Mg2AuAlTe4 [I-42m] was studied in DFT-r2SCAN, where its density ρ equals 5.106 g/cm^3, its average nearest-neighbour interatomic distance equals 2.690 Å, its lattice parameter a equals 6.370 Å, its c equals 12.55 Å and its average Au-site bond length (4 nearest neighbors) equals 2.778 Å.
MgSiO3 (magnesium metasilicate) [P21/m] was studied in DFT-PBEsol, where its CBM effective mass equals 0.44 m0.
Within vdW-DF3-opt1, BaWF6 [Fm-3m] (-1% uniaxial deformation along [001]) is found to have a volume of 23.3 Å^3/atom.
CuGaAl2 [Cmcm] was studied in DFT-PBEsol, where its volume equals 15.5 Å^3/atom.
Within optB88-vdW, ZrTaSi [I4/mmm] is found to have a volume of 18.3 Å^3/atom.
Within DFT-PBEsol, Co3InC [Pm-3m] is found to have a volume of 10.8 Å^3/atom.
Within rVV10, IBrCl2 [P-1] (at 4 GPa) is found to have a frequency of the lowest Γ-point optical mode (negative values denote imaginary frequencies) of 52.60 cm^-1.
Within DFT-r2SCAN, Ir2Cu [I4/mmm] is found to have a density ρ of 18.34 g/cm^3, an average nearest-neighbour interatomic distance of 2.648 Å, a lattice parameter a of 2.700 Å, a c of 11.13 Å and an average Cu-site bond length (12 nearest neighbors) of 2.684 Å.